compound & symmetry & method & remark & formation energy per atom [eV atom⁻¹] \\
\hline
ordered Ba$_{0.75}$Sr$_{0.25}$O & Cmmm, No. 65 & vdW-DF-cx & doubtful: it includes the strain energy of another functional's geometry & -2.9 \\
SrAu$_2$Zn$_2$ & I4/mmm, No. 139 & rev-vdW-DF2 & - & -0.5 \\
In2Al2PSbAs2 & Pm & MACE-MPA-0 (machine-learned potential) & - & -0.3 \\
Pt$_2$Co$_5$NiGe$_4$ & Fmm2, No. 42 & PBEsol & - & -0.2 \\
SnGe2Sb2Te6 & R3m & LDA & doubtful: it includes the strain energy of another functional's geometry & -0.1 \\
TiCuB & Cmcm, No. 63 & MACE-MPA-0 (machine-learned potential) & - & -0.5 \\
TaTi$_2$Ru$_3$ & P4/mmm, No. 123 & revTPSS & doubtful: it includes the strain energy of another functional's geometry & -0.6 \\
Ca2SiSe4 & Ama2 & r²SCAN & - & -1.5 \\
MgHfN2 & I41/amd & PBEsol & - & -1.6 \\
Ca$_4$PBiBrCl & P2/m, No. 10 & r²SCAN & - & -1.7 \\
AuNi2Sn & P4/mmm & N12 & - & -0.2 \\
KMg$_4$P$_3$ & P4/mmm, No. 123 & r²SCAN & - & -0.8 \\
AlIn3Ga2As2P4 & C2 & PET-OMAD-S (machine-learned potential) & - & -0.3 \\
MgZn4Se3Te2 & R3m & r²SCAN & - & -0.8 \\
PtNiCo$_4$Fe$_2$B$_4$ & Amm2 & PBEsol & - & -0.3 \\
Pt$_5$Al & P4/mmm, No. 123 & LDA & - & -0.4 \\